Simulation summary

4H-silicon carbide, substitutional As on the C site, polytype: 4H, site: C (hexagonal), charge: +1 e; HSE06 (partly with r²SCAN force constants) + T-matrix (remark: not checked against measurements; the defect's scattering is probably a little low; a weak resonance can come from the cell's size); resonance frequency for phonon scattering: 5.4 THz